Computed values

DFT (PBE) gives O8 Ti3 Zr1 (No. 115) (P = 8 GPa) a mean atomic volume of 12 Å³/atom.